the V Σ5(310) STGB with B–N co-segregation was studied in VASP (PBEsol), where its GB energy equals -0.799 J m⁻², its grain-boundary segregation energy E_seg equals -1.65 eV per solute and its GB embrittlement potency equals -0.939 eV per solute. Within r²SCAN+rVV10, the (110) surface of TlCl (Pm-3m) is found to have a semilocal ionisation potential IP = E_vac − EV of 5.69 eV and a semi-local DFT electron affinity (EA) of 3.32 eV. Within r²SCAN, Si: silicon with 1 C, 1 O, 1 Si and 1 H added, structure faf63c is found to have an energy change from the start of -3.85 eV. Within our DFT code (PBEsol), Ge: germanium with 2 O and 1 Si added, structure 1ca9a8 is found to have an energy change from the start of 0.39 eV. TiC/HfO2 (2.1 nm)/SiO2 (0.5 nm) gate stack with 3 vacancies in the oxygen plane, 4 vacancies in the contact plane and 3 N plus 1 O in the second plane was studied in PBEsol rigid separation, where its separation work equals 10.9 J m⁻². BaMnSbO6 (P312) was studied in r²SCAN+U, where its maximum local magnetic moment equals 2.38 Bohr magnetons, its μ0M equals 0.17 T, its unsigned degree of spin polarisation at EF equals 100 % and its ferromagnetic stabilization energy relative to the lowest competing magnetic order equals 11 meV per magnetic atom. Within the study of a defect (r²SCAN+rVV10, against HSE06's band edges), interstitial lithium (Li_i) in ZnBeSe2 (Pna2_1) is found to have an energy of formation of the defect with the Fermi energy at the gap centre, in the growth limit that favours it of 1.19 eV. BaTh4IrPt4 (Cmcm) was studied in r²SCAN+rVV10, where its total magnetic moment per atom equals 0.00 Bohr magnetons per atom. Within r²SCAN, beta-lithium beryllium silicate is found to have a formation energy from the elements of -2.83 eV atom⁻¹. Zr3Rh4Cd2 (I4/mmm) was studied in r²SCAN+rVV10, where its total magnetic moment per atom equals 0.00 Bohr magnetons per atom. Within r²SCAN, Cu2Ga2Al (P-3m1) is found to have a formation energy from the elements of -0.08 eV atom⁻¹. Within r²SCAN+U, LiLa2FeO6 (C2/m) is found to have a maximum local magnetic moment of 2.65 Bohr magnetons, a μ0M of 0.00 T and a ferromagnetic stabilization energy relative to the lowest competing magnetic order of -9.2 meV per magnetic atom. KAuSn3 (I4mm) was studied in PBE, where its cell volume per atom equals 29.5 Å³/atom. LiLuS2 (R-3m) was studied in r²SCAN, where its ρ equals 5.24 g/cm³, its energy relative to the most stable decomposition products equals -74 meV per atom and its E_coh per atom equals 5.03 eV atom⁻¹. Y2O2(SO4) (yttrium oxysulphate) (I-42m) was studied in r²SCAN, where its formation energy from the elements equals -2.89 eV atom⁻¹. the D022-TiGa3 (101) surface (I4/mmm) was studied in r²SCAN+rVV10, where its workfunction equals 4.57 eV.